Computed values

DD-RSH-CAM predicts that an interstitial gold atom in cubic CaF2 (remark: a lower state may be missing; the guest may have taken a host atom's site; a further charge may be stable; this method missed its lab check) has a lowest charge state that is stable of -1 e.

HSE06 predicts that a substitutional iridium impurity at the carbon site in Si2CN4 [Aea2, no. 41] (remark: a charge may not be stable; the carriers may be the host's own) has a lowest charge state that is stable of -4 e.

HSE06 predicts that an interstitial tungsten atom in Al3InAs4 [P-43m, no. 215] (an ordered alloy) (remark: a lower state may be missing; this method missed its lab check) has a lowest charge state that is stable of 0.00 e.

DD-RSH-CAM gives a substitutional bismuth impurity at the silicon site in hafnon (HfSiO4) (remark: a further charge may be stable; the carriers may be the host's own; a charge may not be stable; this method missed its lab check) a lowest charge state that is stable of -5 e.

DD-RSH-CAM gives a substitutional hydrogen impurity at the antimony site in Al4Sb3As [P-43m, no. 215] (an ordered alloy) (remark: a charge may not be stable; a further charge may be stable) a lowest charge state that is stable of -2 e.

DD-RSH-CAM gives Cd on W's site in WO3 [P21/c] (remark: a further charge may be stable) a lowest charge state that is stable of -4 e.

r2SCAN+rVV10 with HSE06 band edges gives interstitial Cl in galena (PbS) [Fm-3m] (remark: a lower state may be missing; this method missed its lab check) a lowest charge state that is stable of -1 e.

r2SCAN+rVV10 with HSE06 band edges predicts that a substitutional bromine impurity at the sulfur site in rhombohedral MoS2 (on the 3a site with 3 Mo neighbours at a mean 2.40 Å) (remark: a charge may not be stable; this method missed its lab check) has a lowest charge state that is stable of -1 e.

DD-RSH-CAM gives Rh on Ga's site in GaAlSb2 [P-4m2] (an ordered alloy) (remark: a charge may not be stable) a lowest charge state that is stable of -2 e.

r2SCAN+rVV10 with HSE06 band edges gives a substitutional silicon impurity at the magnesium site in CdMg3Te4 [P-43m, no. 215] (an ordered alloy) (remark: a charge may not be stable; a further charge may be stable) a lowest charge state that is stable of -1 e.

DD-RSH-CAM gives a substitutional selenium impurity at the fluorine site in rutile MgF2 [P42/mnm, no. 136] (remark: a further charge may be stable; this method missed its lab check) a lowest charge state that is stable of -1 e.

DD-RSH-CAM gives Na on Sb's site in stibnite Sb2S3 [Pnma] (on the 4c site with 6 S neighbours at a mean 2.84 Å) (remark: a lower state may be missing) a lowest charge state that is stable of -2 e.